DFT results

PBEsol predicts that YbNi2Si2 in #139 (+1.5% (100) biaxial strain) (remark: doubtful: two programs disagree under PBEsol) has an electronic DOS in a window of about ±0.2 eV centered on the Fermi energy of 1.392 states/eV per atom.